{"compound": "orthorhombic Nb2Se5", "space_group": "Pmmn", "method": "rev-vdW-DF2", "density of states within about 0.4 eV of the Fermi level [states/eV per atom]": 0.333}
{"compound": "ScOs2", "space_group": "P63/mmc", "method": "DFT-PBEsol", "density of states within about 0.4 eV of the Fermi level [states/eV per atom]": 0.888}
{"compound": "trigonal ZnAg2SiH8", "space_group": "P3m1", "system": "lattice parameters set to Ag2ZnGeH8 values", "method": "DFT-PBE", "density of states within about 0.4 eV of the Fermi level [states/eV per atom]": 0.134}
{"compound": "312 MAX phase Ti3C2Ge", "method": "DFT-PBE", "density of states within about 0.4 eV of the Fermi level [states/eV per atom]": 0.321}